DFT results

crystal & case & theory & remark & ⁷¹Ga quadrupolar coupling constant C_Q [MHz] & EFG asymmetry parameter η \\
\hline
InGaZnO$_{4}$ (amorphous, low density, 5.53 g/cm³) & Ga atom (with a share of the trapped electrons; neighbours O at 1.88, 1.93 and 1.95 Å; nearest metal Zn at 2.55 Å; 1.63 Å from the defect) at an O vacancy (charge 0; the missing O was bonded to 1 In, 1 Ga and 2 Zn; nearest metals Ga at 1.6 Å, Zn at 1.8 Å, In at 2.2 Å, Zn at 2.6 Å and Ga at 3.5 Å) & r2SCAN & such values missed their lab check; a learned potential made the glass & -25.2 & 0.70 \\